With HSE06 hybrid DFT, we obtain for Li2CaSnSe4 (space group I-42m, #121) a theoretical E_gap of 2.62 eV. Calculations on AgPb2InS4 (space group P2/m, #10) with r2SCAN meta-GGA yield a theoretical E_gap of 0.00 eV. With HSE06 hybrid DFT, we obtain for Ba2O(O2) (space group P4mm) a theoretical E_gap of 3.47 eV. With DD-RSH-CAM with spin-orbit coupling, we obtain for Na5BrCl4 (space group R-3m, #166) a theoretical E_gap of 7.56 eV. Calculations on LiInSnTe4 (space group I-4, #82) with r2SCAN+rVV10 yield a theoretical E_gap of 1.11 eV. With r2SCAN meta-GGA, we obtain for Ti2TaC3 (space group Immm, #71) a theoretical E_gap of 0.00 eV. With BEEF-vdW, we obtain for Tl3CuO2 (space group C2/c, #15) a theoretical E_gap of 0.67 eV. Calculations on K2O2 (space group P-62m, #189) with DD-r2SCANH yield a theoretical E_gap of 6.60 eV.